With PBEsol+DMFT, we obtain for Ca2Ni2Zn (space group Immm, No. 71) a largest lasting moment of a d shell in the paramagnet of 0.043 μB, a largest instantaneous moment of a d shell of 0.883 μB and a mass enhancement of the quasiparticles of 1.165.